Computed values

| crystal | space group | system | functional | remark | result |
|---|---|---|---|---|---|
| baddeleyite (ZrO$_2$) | - | (H$_{\mathrm{i}}$–O$_{\mathrm{i}}$) defect complex, charge 0, spin 1/2, about C1 symmetry, nucleus: Zr with 8 O at 2.10 to 2.40 Å, 2.21 Å from the atom with the most spin | DD-PBE0 on HSE06 geometries | this charge is never the stable one; the sign means little, as η is near 1 | ⁹¹Zr quadrupole coupling constant C$_Q$ -32.9 MHz |
| HfZrO$_4$ | Pc | Cu$_{\mathrm{Hf}}$, polar orthorhombic phase, Hf and Zr in alternate (001) planes, charge -1, spin 1, about C1 symmetry, nucleus: Zr with 7 O at 2.04 to 2.28 Å, 3.5 Å from the atom with the most spin | HSE06 hybrid DFT | not checked against measurements | ⁹¹Zr quadrupole coupling constant C$_Q$ -20.7 MHz; quadrupole asymmetry parameter 0.74 |